According to r2SCAN molecular dynamics, one impact of a neutral 35 eV Ar atom on initially bare Si(100), with buckled dimers (p(2×2)), after adding 10.2 Cl per nm² (incident along the normal, aimed at a point 0.1 Å from the highest Si atom, on a line that passes 1.85 Å from Cl 1.0 Å above the top and 0.10 Å from Si at the top, slab at 0 K, depths below the host's highest atom, negative above it) (remark: one trajectory, not a mean) has a kinetic energy carried by the projectile 43.4 fs into the trajectory of 0.57 eV, a kinetic energy carried by the projectile 75.1 fs into the trajectory of 1.07 eV, a kinetic energy carried by the projectile 102.1 fs into the trajectory of 1.16 eV and a kinetic energy carried by the projectile 129.1 fs into the trajectory of 1.16 eV.